First-principles data

- HfTaMo in Amm2: r²SCAN absorption of a small sphere in water (400 to 700 nm) 11 μm²/μm³, absorption of a small sphere in water (700 to 1350 nm) 3.6 μm²/μm³